First-principles data

[r²SCAN on r²SCAN+rVV10 geometries] fluorinated anatase TiO₂(101), with 5.2 terminal F and 5.2 bridging F per nm², surface Ti atom (bonded to F and 4 O, and to O of the adsorbate; 1.8 Å below the adsorbate-free surface's top heavy atom) beside reacted MoO2Cl2 (turned into Cl2FMoO2 (with F from the slab, on F and Ti)), surface coverage 0.86 nm⁻² (remark: other products may be lower; less sure, as electrons probably drifted into a level that the hole pulls down): final-state partial charge on Ti from Bader analysis, including the charge of the core hole = 2.15 e
[r²SCAN on r²SCAN+rVV10 geometries] bare (001) surface of C54-TiSi₂, surface Ti atom (bonded to 8 Si, and to F of the adsorbate; 0.1 Å above the adsorbate-free surface's top heavy atom) beside reacted CF2 (split into CF (on Si and Ti) and F (on Ti)), surface coverage 0.64 nm⁻² (remark: the thin slab distorts; the surface is metastable, as it has a lower form; other products may be lower): Bader atomic charge q(Ti) in the electronic ground state = 1.51 e, final-state partial charge on Ti from Bader analysis, including the charge of the core hole = 1.10 e